DFT results

* monoclinic La-Cu-Au compound La3Cu4Au2 (C2/m, monoclinic): r2SCAN Au 5d electron count per atom (filled states) 9.6, centre of gravity of the occupied Au 5d states with respect to the Fermi energy -5.19 eV
* orthorhombic barium phosphide (BaP) (Pbca, orthorhombic): r²SCAN+rVV10 shear modulus of elasticity 15.1 GPa, Young's modulus (Y) 40.1 GPa, transverse contraction ratio 0.33, mass density 4.32 g/cm^3, bulk modulus 38.6 GPa, universal anisotropy index A^U 0.86
* trigonal CdPtSbO6 (P-31c, trigonal): r2SCAN theoretical bandgap 0.00 eV
* tetragonal Y-Cu-Ag-Ga compound Y2Cu3AgGa4 (P-4m2, tetragonal): r2SCAN ⟨V_Bader⟩(Y) 16.2 Å^3, ⟨V_Bader⟩(Cu) 16.8 Å^3, ⟨V_Bader⟩(Ag) 20.5 Å^3, ⟨V_Bader⟩(Ga) 17.8 Å^3
* tetragonal Mg-Rh-Au compound Mg5Rh4Au (P4/mmm, tetragonal): r2SCAN Rh 4d electron count per atom (filled states) 8.9, centre of gravity of the occupied Rh 4d states with respect to the Fermi energy -1.78 eV, Au 5d electron count per atom (filled states) 9.8, centre of gravity of the occupied Au 5d states with respect to the Fermi energy -5.13 eV
* La2Au3Al (Pmm2): r2SCAN ω_p 3.53 eV, square root of the mean-square Fermi velocity 4.25 ×10⁵ m/s, product of electrical resistivity ρ and carrier mean free path λ 18.4 ×10⁻¹⁶ Ω m², plasma frequency along the direction where it is lowest 2.95 eV, largest intraband plasma frequency 3.90 eV, best-axis ρλ 15.5 ×10⁻¹⁶ Ω m²
* tetragonal palladium bismuth antimonide (Pd12Bi3Sb) (P4/mmm, tetragonal): r2SCAN ⟨V_Bader⟩(Pd) 16.5 Å^3, ⟨V_Bader⟩(Bi) 19.0 Å^3, ⟨V_Bader⟩(Sb) 17.3 Å^3
* CaPdZnSn2 (I-4m2): r2SCAN magnitude of e²qQ/h at the Zn site 2.19 MHz, frequency of the uppermost Zn NQR line 0.657 MHz, EFG tensor eigenvalue V_zz for Sn 6.87 ×10²¹ V/m², asymmetry parameter of the electric field gradient at Sn 0.06
* triclinic hafnium zirconium oxide (HfZr3O8) (P1, triclinic): r²SCAN shifted to the HSE06 gap refractive index n (λ → ∞) 2.13, high-frequency relative permittivity 4.55, RI at 589 nm 2.17, Δn(λ → ∞) 0.060, Δn(589 nm) 0.065, Abbe no. 42
* monoclinic europium iron chloride (EuFe2Cl8) (P2/c, monoclinic): HSE06 largest absolute integrated magnetization in any Eu atomic sphere 6.83 μB, largest absolute integrated magnetization in any Fe atomic sphere 3.94 μB, largest absolute integrated magnetization in any Cl atomic sphere 0.15 μB
* tetragonal LiCu2SbS4 (I-42m, tetragonal): HSE06 theoretical bandgap 1.25 eV
* monoclinic Sr2NdSbO6 (P2_1/c, monoclinic): r2SCAN second-order elastic constant C46 8.9 GPa
* orthorhombic Cr-Ni-Ru-Rh compound CrNiRuRh (Pmmm, orthorhombic): r2SCAN width of the photon-energy range with hyperbolic dispersion 0.00 eV, avg. Im ε_inter for λ from 800 to 2500 nm 54
* orthorhombic Y-Pd-Zn compound YPd6Zn5 (Cmmm, orthorhombic): r2SCAN ω_p 4.77 eV, square root of the mean-square Fermi velocity 6.76 ×10⁵ m/s, product of electrical resistivity ρ and carrier mean free path λ 15.6 ×10⁻¹⁶ Ω m², plasma frequency along the direction where it is lowest 4.05 eV, largest intraband plasma frequency 5.84 eV, best-axis ρλ 10.8 ×10⁻¹⁶ Ω m²
* tetragonal barium hafnium titanium oxide (Ba2HfTiO6) (P4mm, tetragonal): r2SCAN second-order elastic constant C11 320 GPa, second-order elastic constant C12 94.1 GPa, second-order elastic constant C13 87.0 GPa, second-order elastic constant C33 230 GPa, second-order elastic constant C44 103 GPa, second-order elastic constant C66 102 GPa
* tetragonal strontium nickel iridium boride (SrNiIrB2) (I-4m2, tetragonal): r2SCAN unscreened Drude plasma frequency ħω_p 3.77 eV, lowest principal unscreened plasma frequency 3.47 eV, lowest volume plasmon energy E_p 13.08 eV, solar absorptance α_s (opaque) 51 %, light transmittance τ_v of a 10 nm layer 33 %, width of the photon-energy range with hyperbolic dispersion 0.00 eV